Computed values

We ran MACE-MPA-0 (machine-learned potential) on Tl₂CdSiS₄ (space group No. 121) and found that its second-order elastic constant C44 is 5.91 GPa, its isotropic Poisson ratio (VRH) is 0.334, its vL (polycrystal) is 2.722 km s⁻¹, its polycrystalline transverse sound velocity is 1.359 km s⁻¹ and its Debye temperature from elastic constants is 153.1 K.
When Zr₂CuGa₃ (space group No. 166) is calculated with PET-OMat-S (machine-learned potential), the second-order elastic constant C44 is 71.13 GPa, the isotropic Poisson ratio (VRH) is 0.232, the vL (polycrystal) is 5.363 km s⁻¹, the polycrystalline transverse sound velocity is 3.169 km s⁻¹ and the Debye temperature from elastic constants is 408.4 K.
We ran SevenNet-l3i5 (machine-learned potential) on BaCa3S4 (space group P4/mmm) (on the lattice of BaSr3S4) and found that its second-order elastic constant C44 is 21.71 GPa, its isotropic Poisson ratio (VRH) is 0.223, its vL (polycrystal) is 4.605 km s⁻¹, its polycrystalline transverse sound velocity is 2.750 km s⁻¹ and its Debye temperature from elastic constants is 293.4 K.
We ran PET-OMAD-S (machine-learned potential) on Nb₂MoWSe₁₀ (space group No. 115) and found that its second-order elastic constant C44 is 15.47 GPa, its isotropic Poisson ratio (VRH) is 0.336, its vL (polycrystal) is 3.514 km s⁻¹, its polycrystalline transverse sound velocity is 1.748 km s⁻¹ and its Debye temperature from elastic constants is 192.4 K.